With DFT (r2SCAN), we obtain for rhombohedral LaNiO₃ a density of electronic states g(E) within roughly 0.4 eV on either side of the Fermi level of 0.117 states/eV per atom, a spin polarisation in the vicinity of the Fermi level of 90.69 % and a largest on-site spin moment of 1.008 μ_B.
With r²SCAN+SOC, we obtain for a Mo-on-Ti substitution (Mo_Ti) in ZrTiTa₂N₄ (space group Pmm2, no. 25) (site fraction 1/4) a density of electronic states g(E) within roughly 0.4 eV on either side of the Fermi level of 0.329 states/eV per atom.
Calculations on a neutral In-on-Ca antisite defect (In_Ca) in Ca₂Au₃InAl₄ (space group P4̄m2, no. 115) (30-atom supercell) with hybrid DFT (HSE06) yield a density of electronic states g(E) within roughly 0.4 eV on either side of the Fermi level of 0.347 states/eV per atom.
With DFT (r2SCAN), we obtain for SrIrIn₂ (space group Cmcm, no. 63) a density of electronic states g(E) within roughly 0.4 eV on either side of the Fermi level of 0.474 states/eV per atom.
Calculations on a Mn-on-Zr substitution (Mn_Zr) in Zr₃Ti₃Sn₂Si (space group P6̄2m, no. 189) (site fraction 1/9) with r²SCAN+rVV10 yield a density of electronic states g(E) within roughly 0.4 eV on either side of the Fermi level of 0.565 states/eV per atom, a spin polarisation in the vicinity of the Fermi level of 6.79 %, a total magnetization of the cell of 2.571 μ_B and a largest on-site spin moment of 3.972 μ_B.
Calculations on La6Bi2AsTe3 (space group P-1) with hybrid DFT (HSE06) yield a density of electronic states g(E) within roughly 0.4 eV on either side of the Fermi level of 0.352 states/eV per atom.
With DFT (LDA), we obtain for a neutral missing Sb atom (v_Sb) in a sheet of GaAl₃N₃Sb (32-atom supercell) (remark: doubtful) a density of electronic states g(E) within roughly 0.4 eV on either side of the Fermi level of 0.159 states/eV per atom.
Calculations on Ti₃TaGa₂C₂ (space group P3m1, no. 156) with vdW-DF3-opt2 yield a density of electronic states g(E) within roughly 0.4 eV on either side of the Fermi level of 0.367 states/eV per atom.